## cubic perovskite lead metastannate
DFT (PBEsol) results
remark: doubtful
D_calc: 9.173 g/cm³
measured: PbSnO3 (phase not stated): density 8.1 g/cm³

## orthorhombic AlGaAsP [I2₁2₁2₁]
DFT (r2SCAN) results
D_calc: 3.904 g/cm³
avg. NN distance r_NN: 2.390 angstrom
a: 5.568 angstrom
lattice parameter b: 5.569 angstrom
c lattice constant: 11.12 angstrom
average distance from the P site to its 4 nearest neighbors: 2.372 angstrom

## SiC [P63/mmc]
DFT (r2SCAN) results
D_calc: 4.008 g/cm³
avg. NN distance r_NN: 2.025 angstrom
a: 2.857 angstrom
c lattice constant: 4.700 angstrom
shortest interatomic distance involving Si: 2.025 angstrom
measured: SiC (6H, P63mc): density 3.21 g/cm³ (calculated from cell, X-ray)

## rhombohedral TaCrC₂ [R3̄m]
DFT (PBE) results
D_calc: 10.57 g/cm³
avg. NN distance r_NN: 2.141 angstrom
a: 3.108 angstrom
c lattice constant: 14.47 angstrom
average distance from the Ta site to its 6 nearest neighbors: 2.206 angstrom

## Ba3Zr2Te7 [I4/mmm]
DFT (PBEsol) results
D_calc: 5.673 g/cm³
avg. NN distance r_NN: 2.994 angstrom
a: 5.562 angstrom
c lattice constant: 28.15 angstrom
average first-shell bond length around the Te site: 2.819 angstrom

## rhombohedral HgSrBr₃ [R3c]
DFT (PBEsol) results
D_calc: 5.110 g/cm³
avg. NN distance r_NN: 2.992 angstrom
a: 7.477 angstrom
c lattice constant: 21.26 angstrom
average distance from the Br site to its 4 nearest neighbors: 3.040 angstrom

## orthorhombic GaInSc₂N₄ [Cmmm]
DFT (PBE) results
D_calc: 5.931 g/cm³
avg. NN distance r_NN: 2.210 angstrom
a: 6.373 angstrom
lattice parameter b: 9.173 angstrom
c lattice constant: 3.165 angstrom
average distance from the Ga site to its 6 nearest neighbors: 2.196 angstrom

## orthorhombic mercuric chloride [Cmce]
DFT (PBEsol) results
D_calc: 5.163 g/cm³
avg. NN distance r_NN: 2.374 angstrom
a: 4.424 angstrom
lattice parameter b: 6.487 angstrom
c lattice constant: 12.17 angstrom
average distance from the Hg site to its 7 nearest neighbors: 2.943 angstrom
measured: HgCl2 (Pnma): density 5.44 g/cm³ (293 to 298 K)

## θ-Ga2Cu [P4/mmm]
DFT (PBEsol) results
D_calc: 6.983 g/cm³
avg. NN distance r_NN: 2.503 angstrom
a: 4.108 angstrom
c lattice constant: 2.861 angstrom
average distance from the Ga site to its 4 nearest neighbors: 2.503 angstrom
measured: a = 2.83, c = 5.84 Å (tetragonal, 3-atom cell)

## gamma''-iron mononitride, +1.2% isotropic strain within the (001) plane
DFT (PBEsol) results
D_calc: 6.280 g/cm³
avg. NN distance r_NN: 1.817 angstrom
shortest Fe–neighbor distance in the first coordination shell: 1.817 angstrom
first-shell Fe bond distance (max.): 1.817 angstrom
strain perpendicular to the (001) plane: -1.735 %

## cubic tin disulfide [Fd3̄m]
DFT (PBEsol) results
D_calc: 4.391 g/cm³
avg. NN distance r_NN: 2.570 angstrom
a: 10.34 angstrom
average distance from the Sn site to its 6 nearest neighbors: 2.570 angstrom
measured: SnS2 (hexagonal, P-3m1): density 4.5 g/cm³

## CuY3S3TeSe [P-6]
DFT (PBEsol) results
D_calc: 3.391 g/cm³
avg. NN distance r_NN: 2.454 angstrom
a: 9.134 angstrom
c lattice constant: 4.290 angstrom
average distance from the Cu site to its 3 nearest neighbors: 2.182 angstrom

## hexagonal close-packed titanium
DFT (PBEsol) results
D_calc: 4.766 g/cm³
avg. NN distance r_NN: 2.840 angstrom
a: 2.896 angstrom
c lattice constant: 4.592 angstrom
average distance from the Ti site to its 12 nearest neighbors: 2.868 angstrom
measured: density 4.5 g/cm³ (wire), a = 2.95 Å (α, hexagonal)

## aluminum nitride
DFT (PBE) results
D_calc: 3.179 g/cm³
avg. NN distance r_NN: 1.906 angstrom
a: 3.136 angstrom
c lattice constant: 5.028 angstrom
average distance from the N site to its 4 nearest neighbors: 1.909 angstrom
measured: density 3.26 g/cm³ (point group 6mm), a = 3.112, c = 4.982 Å (wurtzite)

## orthorhombic AlB₇As₈ [Imm2]
PBE+D3(BJ) results
D_calc: 3.911 g/cm³
avg. NN distance r_NN: 1.983 angstrom
a: 3.448 angstrom
lattice parameter b: 28.53 angstrom
c lattice constant: 6.061 angstrom
average first-shell bond length around the As site: 1.987 angstrom

## trigonal TaTiHfN₃ [P3̄m1], P3̄m1 ordering, 33% unlike pairs
DFT (LDA) results
D_calc: 12.22 g/cm³
avg. NN distance r_NN: 2.153 angstrom
a: 3.064 angstrom
c lattice constant: 15.02 angstrom

## cubic copper disulfide [Pa3̄], input structure: Pa-3
PBE+D3(BJ) results
D_calc: 4.511 g/cm³
avg. NN distance r_NN: 2.158 angstrom
a: 5.728 angstrom
shortest interatomic distance involving Cu: 2.425 angstrom
measured: density 4.24 g/cm³ (pyrite type), a = 5.79 Å (cubic, synthesised at high pressure)

## SbB4As5 [R3m]
DFT (PBEsol) results
D_calc: 5.566 g/cm³
avg. NN distance r_NN: 2.114 angstrom
a: 3.337 angstrom
c lattice constant: 50.08 angstrom
average distance from the Sb site to its 4 nearest neighbors: 3.177 angstrom

## Cu3Sn [P63/mmc]
DFT (PBEsol) results
D_calc: 9.251 g/cm³
avg. NN distance r_NN: 2.602 angstrom
a: 5.509 angstrom
c lattice constant: 4.226 angstrom
average distance from the Cu site to its 12 nearest neighbors: 2.690 angstrom
measured: Cu3Sn (phase not stated): density 8.9 g/cm³ (298 K)

## In2GaN3 [Cmc21]
DFT (PBE) results
D_calc: 6.523 g/cm³
avg. NN distance r_NN: 2.043 angstrom
a: 10.39 angstrom
lattice parameter b: 5.994 angstrom
c lattice constant: 5.581 angstrom
average distance from the Ga site to its 4 nearest neighbors: 1.978 angstrom

## cubic rhodium triantimonide [Im3̄], -2.4% isotropic strain within the (001) plane
DFT (LDA) results
D_calc: 8.264 g/cm³
avg. NN distance r_NN: 2.562 angstrom
shortest Sb–neighbor distance in the first coordination shell: 2.549 angstrom
first-shell Sb bond distance (max.): 2.935 angstrom
strain perpendicular to the (001) plane: 1.453 %
measured: unstrained RhSb3 (skutterudite, Im-3): density 7.9 g/cm³ (298 K, X-ray density)

## tetragonal TiPbSr₂O₆ [I4/m]
DFT (PBEsol) results
D_calc: 6.658 g/cm³
avg. NN distance r_NN: 2.096 angstrom
a: 5.652 angstrom
c lattice constant: 8.218 angstrom
average distance from the Pb site to its 6 nearest neighbors: 2.150 angstrom

## tetragonal InSi₂NbO₈ [I4̄m2]
DFT (PBEsol) results
D_calc: 5.101 g/cm³
avg. NN distance r_NN: 1.712 angstrom
a: 6.531 angstrom
c lattice constant: 5.982 angstrom
average distance from the Nb site to its 8 nearest neighbors: 2.113 angstrom

## tetragonal Ga₂InB₂As₅ [I4̄m2]
DFT (PBEsol) results
D_calc: 5.489 g/cm³
avg. NN distance r_NN: 2.284 angstrom
a: 3.755 angstrom
c lattice constant: 27.92 angstrom
average first-shell bond length around the As site: 2.292 angstrom